* layered hexagonal (held flat) Al0.75Sc0.25N with Y on 2.08% of the cation sites, stress-free, one quasi-random Al35Sc12YN48 cell: PBEsol (remark: the same calculation in HSE06 missed its lab check) calculated band gap (counting any defect levels) 1.75 eV
* (11-20) 180° domain wall in wurtzite GaN, the armchair inversion boundary, at -1% biaxial strain across the polar axis: r²SCAN+rVV10 (remark: not checked against measurements; small changes of the gap are unreliable) calculated band gap (of a single domain, on the supercell's k-mesh) 2.41 eV, calculated band gap (with the walls, on the supercell's k-mesh) 2.49 eV, valence-band edge shift with respect to the single domain -0.02 eV, conduction-band edge shift relative to a single domain 0.05 eV
* Sn-doped rutile TiO2 (4 Sn replacing Ti in 8 formula units), one quasi-random cell, stress-free, space group Cm: DD-PBE0 on r²SCAN+rVV10 geometries (remark: not checked against measurements) calculated band gap 3.55 eV
* polar orthorhombic (Pca21) HfO2 with Ti on 6.25% of the cation sites, (001) film at -2% biaxial strain, one quasi-random Hf30Ti2O64 cell, uniform polarization reversal through the tetragonal structure: HSE06 on r²SCAN+rVV10 geometries calculated band gap (at the transition state) 4.76 eV
* V,N-codoped polar orthorhombic HfO2 (Pca2₁) with V on 12.5% of cation sites and N on 6.25% of anion sites, stress-free, one quasi-random Hf28V4O60N4 cell: HSE06 on r²SCAN+rVV10 geometries (remark: not checked against measurements) calculated band gap (counting any defect levels) 3.66 eV
* Pb-doped rutile TiO2 with 1 Pb replacing Ti and 2 interstitial H per 8 formula units, lowest arrangement found, stress-free, space group Cm: HSE06 on r²SCAN+rVV10 geometries (remark: not checked against measurements) calculated band gap 2.91 eV
* (100) 180° DW in polar Pca21-phase ZrO2, with the tetragonal pattern reversed and the polar layers in register, strained across the polar axis by -1.5% along a and 0% along b: HSE06 on r²SCAN+rVV10 geometries (remark: not checked against measurements) calculated band gap (of a single domain, on the supercell's k-mesh) 5.55 eV, calculated band gap (with the walls, on the supercell's k-mesh) 5.31 eV, valence-band edge shift with respect to the single domain 0.13 eV, conduction-band edge shift relative to a single domain -0.10 eV
* ZrO2 in the polar orthorhombic Pca2_1 structure doped with Ge at 6.25% of cation sites and containing uncompensated O vacancies at 1.56% of O sites, stress-free, one quasi-random Zr30Ge2O63 cell, uniform polarization reversal with the polar and spacer layers swapping roles: HSE06 on r²SCAN+rVV10 geometries calculated band gap (at the transition state) 3.68 eV
* planar-constrained hexagonal h-AlN with 8.33% of the cations replaced by Ca and 8.33% by Si, clamped to the wurtzite phase's (0001) plane at -2% biaxial strain, one quasi-random Al40Ca4Si4N48 cell: HSE06 on r²SCAN+rVV10 geometries (remark: this method missed its lab check) calculated band gap (counting any defect levels) 4.28 eV
* perovskite SrTiO3 with 2 Ta substituting for Ti and 1 Sr vacancy per 4 formula units, lowest arrangement found, stress-free, space group C2: HSE06 on r²SCAN+rVV10 geometries (remark: not checked against measurements; its symmetry isn't settled) calculated band gap 3.57 eV
* WS2–MoS2–WS2 trilayer slab with atomic planes in the sequence AbA BcB CaC from bottom to top, sites lettered from the bottom, anions in capitals, strained to a common lattice: r²SCAN+rVV10 (remark: not checked against measurements) calculated band gap 1.12 eV
* tetragonal (P42/nmc) HfO2 with Y on 3.12% of the cation sites, Sc on 3.12% of the cation sites and compensating vacancies on 1.56% of the O sites, stress-free, one quasi-random Hf30YScO63 cell: HSE06 (remark: not checked against measurements; the tetragonal cell is distorted, and is tetragonal only on average) calculated band gap (counting any defect levels) 5.93 eV
* brookite TiO2 with 3 Te for Ti in 8 formula units, one quasi-random cell, stress-free, space group P1: HSE06 on r²SCAN+rVV10 geometries (remark: not checked against measurements; the brookite cell's phonons weren't tested) calculated band gap 3.94 eV
* antipolar o-ZrO2 (Pbca) with Si substituted at 6.25% of the cation sites, clamped to the polar phase's (001) plane at 0% biaxial strain, in its own lowest orientation, one quasi-random Zr30Si2O64 cell: HSE06 on r²SCAN+rVV10 geometries (remark: not checked against measurements) calculated band gap (counting any defect levels) 5.19 eV
* Sr-doped m-Hf0.5Zr0.5O2 (P21/c), 3.12 cat% Sr, with 1.56% compensating O vacancies, clamped to the polar phase's (001) plane at -2% biaxial strain, in its own lowest orientation, one quasi-random Zr16Hf15SrO63 cell: LDA (remark: not checked against measurements) calculated band gap (counting any defect levels) 3.74 eV
* In-doped m-HfO2 (P21/c), 6.25 cat% In, with 1.56% compensating O vacancies, clamped to the polar phase's (001) plane at 0% biaxial strain, in its own lowest orientation, one quasi-random Hf30In2O63 cell: HSE06 on r²SCAN+rVV10 geometries (remark: not checked against measurements) calculated band gap (counting any defect levels) 4.96 eV
* antipolar orthorhombic (Pbca) HfO2 with La on 3.12% of the cation sites and F on 1.56% of the anion sites, stress-free, one quasi-random Hf31LaO63F cell: PBEsol (remark: not checked against measurements) calculated band gap (counting any defect levels) 4.14 eV
* polar orthorhombic (Pca21) Hf0.5Zr0.5O2 with Ti on 6.25% of the cation sites, (001) film at 0% biaxial strain, one quasi-random Hf15Zr15Ti2O64 cell: HSE06 on r²SCAN+rVV10 geometries (remark: not checked against measurements) calculated band gap (counting any defect levels) 4.67 eV
* rhombohedral Sc7Cl12 (R-3, rhombohedral): r²SCAN+rVV10//rev-vdW-DF2 (remark: has imaginary modes; open d shells are described poorly without a U; on a k-mesh that can miss the band edges) calculated band gap 0.27 eV
* an α-In2Se3-type monolayer of Ga2Se3, at -2% biaxial strain, relaxed from a polar start, fourfold metal below and sixfold above: PBEsol with spin-orbit coupling (remark: not checked against measurements) calculated band gap 0.99 eV
* LiTaO3 (space group R3c), 180° domain boundary on (11-20), the Y wall, at -2% biaxial strain across the polar axis: HSE06 on r²SCAN+rVV10 geometries (remark: not checked against measurements) calculated band gap (of a single domain, on the supercell's k-mesh) 5.51 eV, calculated band gap (with the walls, on the supercell's k-mesh) 5.14 eV, valence-band edge shift with respect to the single domain 0.06 eV, conduction-band edge shift relative to a single domain -0.31 eV
* antipolar orthorhombic (Pbca) ZrO2 with Ce on 12.5% of the cation sites, with the dopants filling adjacent cation planes in turn, normal to the polar phase's c axis, stress-free, Zr28Ce4O64 cell: HSE06 on r²SCAN+rVV10 geometries (remark: not checked against measurements) calculated band gap (counting any defect levels) 3.98 eV
* (Ga, F) co-substituted perovskite SrTiO3 (1 Ga on Ti sites and 1 F on O sites per 4 formula units), lowest arrangement found, stress-free, space group Pm: DD-PBE0 on r²SCAN+rVV10 geometries (remark: not checked against measurements) calculated band gap 3.61 eV
* SrTiO3–CaTiO3 perovskite superlattice with (111) orientation, 3 and 1 cation planes in turn, stress-free, space group R3: PBEsol (remark: not checked against measurements) calculated band gap 2.35 eV